Task: estimate the r2SCAN shifted to the HSE06 gap result for K4GeO4 [P-1].
Answer: onset of direct absorption at 1 per μm 5.02 eV, computed onset above band gap 0.48 eV, onset of direct absorption at 10 per μm 5.55 eV, direct absorption at 589 nm 0.00 per μm and efficiency of an ideal solar cell 0.5 μm thick by direct absorption 0.0 %

Task: estimate the r2SCAN meta-GGA result for LaYMg [I4mm, #107].
Answer: mean Bader basin volume (La) 34.7 Å³, mean Bader basin volume (Y) 29.0 Å³ and mean Bader basin volume (Mg) 31.0 Å³

Task: estimate the r2SCAN meta-GGA result for BiCm3Sn4O14 [R-3m].
Answer: field gradient Vzz (Bi) -24.8 ×10²¹ V/m², field gradient's asymmetry (Bi) 0.00, quadrupole coupling size (Bi) 253 MHz and highest NQR line (Bi) 42.1 MHz

Task: estimate the r2SCAN+rVV10 result for TlAgCeBr6 [P-31c].
Answer: mean Bader charge (Tl) 0.73 e, mean Bader charge (Ag) 0.56 e, mean Bader charge (Ce) 2.05 e and mean Bader charge (Br) -0.56 e

Q: What does r2SCAN meta-GGA give for Ca5Mg4In [P4/mmm, #123]?
A: The mean Bader basin volume (Ca) is 17.7 Å³, the mean Bader basin volume (Mg) is 42.7 Å³ and the mean Bader basin volume (In) is 46.4 Å³.

Q: What does r2SCAN shifted to the HSE06 gap + spin-orbit coupling give for BiTaO4 [P-1, #2]?
A: The refractive index at 589 nm (at 25° from b) is 2.36, the refractive index at 589 nm (at 11° from c) is 2.42 and the refractive index at 589 nm (at 14° from a) is 2.46.

Q: What does r2SCAN meta-GGA give for Y3PdGa3Ge2 [P-62m, #189]?
A: The states at the Fermi level per eV per atom of its element (Y 4d) is 0.55, the states at the Fermi level per eV per atom of its element (Pd 4d) is 0.29, the states at the Fermi level per eV per atom of its element (Ga 4s) is 0.078, the states at the Fermi level per eV per atom of its element (Ga 4p) is 0.22, the states at the Fermi level per eV per atom of its element (Ge 4s) is 0.038 and the states at the Fermi level per eV per atom of its element (Ge 4p) is 0.16.

Task: estimate the r2SCAN shifted to the HSE06 gap result for ZnTeO3 [Pnma, #62].
Answer: onset of direct absorption at 1 per μm 4.84 eV, computed onset above band gap 0.21 eV, onset of direct absorption at 10 per μm 5.10 eV, direct absorption at 589 nm 0.00 per μm and efficiency of an ideal solar cell 0.5 μm thick by direct absorption 0.0 %